1. Sr3Si2As4 in C2/c: r²SCAN+rVV10 shifted to the HSE06 gap theoretical onset–gap separation (E_onset − E_gap) 0.39 eV, direct absorption onset at α = 10 μm⁻¹ 2.27 eV, direct optical absorption coefficient α at λ = 589 nm 6.6 per μm, maximum theoretical PV efficiency for a 0.5-micrometer-thick absorber (direct absorption only) 19.0 %
2. ordered Zr0.5Ti0.5IrAs in Pm: r²SCAN shifted to the HSE06 gap theoretical onset–gap separation (E_onset − E_gap) 0.05 eV, direct absorption onset at α = 10 μm⁻¹ 2.33 eV, direct optical absorption coefficient α at λ = 589 nm 7.2 per μm, maximum theoretical PV efficiency for a 0.5-micrometer-thick absorber (direct absorption only) 31.0 %
3. HfS2I2 in C2/m: r²SCAN+rVV10 shifted to the HSE06 gap theoretical onset–gap separation (E_onset − E_gap) 0.10 eV, direct absorption onset at α = 10 μm⁻¹ 2.88 eV, direct optical absorption coefficient α at λ = 589 nm 0.00 per μm, maximum theoretical PV efficiency for a 0.5-micrometer-thick absorber (direct absorption only) 12.4 %
4. NdRbTeSe in R3m: r²SCAN+rVV10 shifted to the HSE06 gap (remark: 4f levels left out) theoretical onset–gap separation (E_onset − E_gap) 0.72 eV, direct absorption onset at α = 10 μm⁻¹ 2.92 eV, direct optical absorption coefficient α at λ = 589 nm 0.00 per μm, maximum theoretical PV efficiency for a 0.5-micrometer-thick absorber (direct absorption only) 5.2 %
5. V5TlS8 in Cm: r²SCAN shifted to the HSE06 gap theoretical onset–gap separation (E_onset − E_gap) 0.09 eV, direct absorption onset at α = 10 μm⁻¹ 1.55 eV, direct optical absorption coefficient α at λ = 589 nm 26 per μm, maximum theoretical PV efficiency for a 0.5-micrometer-thick absorber (direct absorption only) 29.9 %
6. Cs2VBr5 in I4mm: r²SCAN+U+rVV10 shifted to the HSE06 gap theoretical onset–gap separation (E_onset − E_gap) 0.27 eV, direct absorption onset at α = 10 μm⁻¹ 4.12 eV, direct optical absorption coefficient α at λ = 589 nm 0.00 per μm, maximum theoretical PV efficiency for a 0.5-micrometer-thick absorber (direct absorption only) 4.0 %
7. americium(II) bromide in Pnma: r²SCAN+rVV10 shifted to the HSE06 gap theoretical onset–gap separation (E_onset − E_gap) 0.23 eV, direct absorption onset at α = 10 μm⁻¹ 2.60 eV, direct optical absorption coefficient α at λ = 589 nm 0.00 per μm, maximum theoretical PV efficiency for a 0.5-micrometer-thick absorber (direct absorption only) 12.0 %
8. GdLiSe2 in R-3m: r²SCAN shifted to the HSE06 gap theoretical onset–gap separation (E_onset − E_gap) 0.66 eV, direct absorption onset at α = 10 μm⁻¹ 3.33 eV, direct optical absorption coefficient α at λ = 589 nm 0.00 per μm, maximum theoretical PV efficiency for a 0.5-micrometer-thick absorber (direct absorption only) 4.5 %
9. BiLiCs2 in Cmcm: r²SCAN shifted to the HSE06 gap + spin-orbit coupling theoretical onset–gap separation (E_onset − E_gap) 0.30 eV, direct absorption onset at α = 10 μm⁻¹ 1.75 eV, direct optical absorption coefficient α at λ = 589 nm 26 per μm, maximum theoretical PV efficiency for a 0.5-micrometer-thick absorber (direct absorption only) 21.2 %
10. PdLa2Te3 in Pnma: r²SCAN+rVV10 shifted to the HSE06 gap theoretical onset–gap separation (E_onset − E_gap) 0.25 eV, direct absorption onset at α = 10 μm⁻¹ 1.42 eV, direct optical absorption coefficient α at λ = 589 nm 19 per μm, maximum theoretical PV efficiency for a 0.5-micrometer-thick absorber (direct absorption only) 18.9 %
11. SnNd2S5 in Pbam: r²SCAN shifted to the HSE06 gap (remark: 4f levels left out) theoretical onset–gap separation (E_onset − E_gap) 0.15 eV, direct absorption onset at α = 10 μm⁻¹ 2.39 eV, direct optical absorption coefficient α at λ = 589 nm 4.4 per μm, maximum theoretical PV efficiency for a 0.5-micrometer-thick absorber (direct absorption only) 16.8 %
12. Tm2BaTe4 in Pnma: r²SCAN+rVV10 shifted to the HSE06 gap (remark: 4f levels left out) theoretical onset–gap separation (E_onset − E_gap) 0.83 eV, direct absorption onset at α = 10 μm⁻¹ 2.78 eV, direct optical absorption coefficient α at λ = 589 nm 0.80 per μm, maximum theoretical PV efficiency for a 0.5-micrometer-thick absorber (direct absorption only) 13.0 %
13. RuBi4I2 in I4/m: r²SCAN+rVV10 shifted to the HSE06 gap theoretical onset–gap separation (E_onset − E_gap) 0.25 eV, direct absorption onset at α = 10 μm⁻¹ 1.62 eV, direct optical absorption coefficient α at λ = 589 nm 23 per μm, maximum theoretical PV efficiency for a 0.5-micrometer-thick absorber (direct absorption only) 26.6 %
14. ordered ZnSe0.5S0.5 in R3m: r²SCAN shifted to the HSE06 gap theoretical onset–gap separation (E_onset − E_gap) 0.07 eV, direct absorption onset at α = 10 μm⁻¹ 4.10 eV, direct optical absorption coefficient α at λ = 589 nm 0.00 per μm, maximum theoretical PV efficiency for a 0.5-micrometer-thick absorber (direct absorption only) 8.6 %
15. ThCu2K2Te4 in C2/m: r²SCAN+rVV10 shifted to the HSE06 gap theoretical onset–gap separation (E_onset − E_gap) 0.67 eV, direct absorption onset at α = 10 μm⁻¹ 2.53 eV, direct optical absorption coefficient α at λ = 589 nm 2.7 per μm, maximum theoretical PV efficiency for a 0.5-micrometer-thick absorber (direct absorption only) 15.8 %
16. Cu3BaF9 in Amm2: r²SCAN shifted to the HSE06 gap theoretical onset–gap separation (E_onset − E_gap) 0.09 eV, direct absorption onset at α = 10 μm⁻¹ 1.19 eV, direct optical absorption coefficient α at λ = 589 nm 1.5 per μm, maximum theoretical PV efficiency for a 0.5-micrometer-thick absorber (direct absorption only) 29.6 %
17. SnInBiO6 in P42nm: r²SCAN shifted to the HSE06 gap theoretical onset–gap separation (E_onset − E_gap) 0.71 eV, direct absorption onset at α = 10 μm⁻¹ 3.17 eV, direct optical absorption coefficient α at λ = 589 nm 2.4 per μm, maximum theoretical PV efficiency for a 0.5-micrometer-thick absorber (direct absorption only) 13.5 %
18. Tl3I2Cl in C2/c: r²SCAN+rVV10 shifted to the HSE06 gap theoretical onset–gap separation (E_onset − E_gap) 0.08 eV, direct absorption onset at α = 10 μm⁻¹ 3.44 eV, direct optical absorption coefficient α at λ = 589 nm 0.00 per μm, maximum theoretical PV efficiency for a 0.5-micrometer-thick absorber (direct absorption only) 7.1 %
19. IrCa2K3O6 in C2/m: r²SCAN shifted to the HSE06 gap theoretical onset–gap separation (E_onset − E_gap) 0.02 eV, direct absorption onset at α = 10 μm⁻¹ 1.75 eV, direct optical absorption coefficient α at λ = 589 nm 0.36 per μm, maximum theoretical PV efficiency for a 0.5-micrometer-thick absorber (direct absorption only) 15.9 %
20. RuPbCl6 in C2/m: r²SCAN+rVV10 shifted to the HSE06 gap theoretical onset–gap separation (E_onset − E_gap) 0.00 eV, direct absorption onset at α = 10 μm⁻¹ 2.41 eV, direct optical absorption coefficient α at λ = 589 nm 0.00 per μm, maximum theoretical PV efficiency for a 0.5-micrometer-thick absorber (direct absorption only) 21.2 %
21. C11H11N3O3 in P21: r²SCAN+rVV10 shifted to the HSE06 gap theoretical onset–gap separation (E_onset − E_gap) 0.00 eV, direct absorption onset at α = 10 μm⁻¹ 2.74 eV, direct optical absorption coefficient α at λ = 589 nm 0.00 per μm, maximum theoretical PV efficiency for a 0.5-micrometer-thick absorber (direct absorption only) 7.6 %
22. C6H6I2N2O in P-1: r²SCAN+rVV10 shifted to the HSE06 gap theoretical onset–gap separation (E_onset − E_gap) 0.16 eV, direct absorption onset at α = 10 μm⁻¹ 3.18 eV, direct optical absorption coefficient α at λ = 589 nm 0.00 per μm, maximum theoretical PV efficiency for a 0.5-micrometer-thick absorber (direct absorption only) 3.2 %
23. Bi2LaNa3S6 in C2/m: r²SCAN shifted to the HSE06 gap + spin-orbit coupling theoretical onset–gap separation (E_onset − E_gap) 0.17 eV, direct absorption onset at α = 10 μm⁻¹ 2.62 eV, direct optical absorption coefficient α at λ = 589 nm 0.00 per μm, maximum theoretical PV efficiency for a 0.5-micrometer-thick absorber (direct absorption only) 12.2 %
24. TiKI3 in P1: r²SCAN+U+rVV10 shifted to the HSE06 gap theoretical onset–gap separation (E_onset − E_gap) 0.44 eV, direct absorption onset at α = 10 μm⁻¹ 4.24 eV, direct optical absorption coefficient α at λ = 589 nm 0.00 per μm, maximum theoretical PV efficiency for a 0.5-micrometer-thick absorber (direct absorption only) 7.2 %